Simulation summary

InGaZnO₄ (amorphous, low density, 5.53 g/cm³), O atom (bonded to 2 In and 2 Zn; 3.79 Å from the defect) at interstitial H (charge -1; as a hydroxyl; nearest metals Zn at 2.3 Å, In at 2.6 Å, Zn at 2.9 Å, In at 2.9 Å and Ga at 2.9 Å) / r²SCAN (remark: not checked against measurements; a learned potential made the glass; metals trap two of the electrons, and in HSE06 such forms are almost never as stable as charge +1; without the cell's charged background, about 0.2 eV higher per unit of positive charge; with the core hole its sign may differ) / initial-state chemical shift of the O 1s binding energy from its mean in the defect-free film 0.08 eV / O 1s BE shift (initial state only, same atom, defective minus pristine) -0.29 eV